{"formula": "Pt2Nb3Hf3", "sg": "Pmm2, #25", "case": "-4.5% uniaxial strain along [010], other dimensions held", "xc": "r²SCAN+SOC", "theoretical bandgap [eV]": 0.00}
{"formula": "BiYRbH", "sg": "R3m, #160", "xc": "HSE12s", "theoretical bandgap [eV]": 2.26}